[PBE] Ga3AlN4 (P3m1) (remark: without LO-TO splitting): highest zone-center phonon = 740 cm-1
[PBE] PbPtSe4, sheet: ionization potential = 5.34 eV
[r²SCAN] Ga3AlPAs3 (Cm): theoretical smallest direct gap = 1.142 eV
[r²SCAN] Lu₂Ge₂O₅ (P3̄m1, #164), at 6 GPa: hole mass (harmonic mean over directions) = 1.442 m_e
[r²SCAN] HfNbTi₂O₈ (Cmm2, #35): magnetic moment = 0.08 μB/atom
[SCAN] double perovskite Ba₂CaMoO₆, -3% biaxial strain in the (001) plane: theoretical smallest direct gap = 2.617 eV
[PET-OMat-S (machine-learned potential)] GaCl₂ (Pnna, #52), -1.5% biaxial strain in the (001) plane: energy relative to the unstrained cell = 0.360 meV/atom, mean in-plane stress, positive in tension = -0.136 GPa
[PBEsol] Bi₂Se₃ (Pnma, #62), at 6 GPa (remark: doubtful): hole mass (harmonic mean over directions) = 0.460 m_e [expt.: Bi2Se3 (R-3m) at ambient pressure: hole mass = 0.12 m_e]